crystal; symmetry; system; theory; result
C₁₄H₁₀In₂Cl₄O₄; P1̄, No. 2; -; HSE06+D3(BJ); calculated band gap 4.36 eV
FeCo₂Ga₄; I4/mmm, No. 139; +2.4% biaxial strain in the (001) plane; DFT-PBEsol; "D(E) averaged from about 0.2 eV below to about 0.2 eV above EF 0.544 states/eV per atom; maximum local spin moment 0.642 Bohr magnetons; strain energy 7.791 meV per atom; mean in-plane stress σ∥ (positive = tensile) 4.588 GPa"
Ni₂AgRu₄; Imm2, No. 44; -; DFT-PBEsol; formation energy 0.20 eV/atom
InGa₄AlP₆; Pmm2, No. 25; -; DFT-HSE06; longest P bond length in the first coordination shell 2.516 Å